F at the Σ3 (112)[1-10] symmetric tilt grain boundary in bcc Mo, most stable interstitial site, one solute atom per 0.73 nm² by r2SCAN (remark: this method missed its lab check) => segregation energy from a substitutional site in bulk Mo (negative if bound) -0.98 eV